{"compound": "triclinic WTe4O5F20", "space_group": "#2", "method": "r²SCAN+rVV10", "density [g/cm³]": 4.28, "energy above competing phases [meV/atom]": 26, "cohesive energy [eV/atom]": 3.79}
{"compound": "cubic SrPbSe2", "space_group": "#227", "method": "HSEsol", "computed least direct gap [eV]": 2.48, "density [g/cm³]": 6.41, "energy above competing phases [meV/atom]": 30}
{"compound": "hexagonal BaAuGe", "space_group": "#194", "method": "r2SCAN", "bulk modulus [GPa]": 54}
{"compound": "ErRhS3", "space_group": "Pnma", "system": "elements: metals", "method": "r2SCAN", "energy of the cheapest swap of two unlike atoms [eV]": 3.09}